Computed values

According to RPBE//r²SCAN+rVV10, the removal of one surface atom as Cu(g) on Cl/Cu(110) with 11.2 Cl atoms nm⁻² adsorbed on the originally clean surface (0.72 nm² cell) (remark: not checked against measurements; a rebuilt layer, which a real surface needn't reach; an upper bound) has a minimum removal energy over the sites sampled, any ligands coming from the surface of 3.05 eV.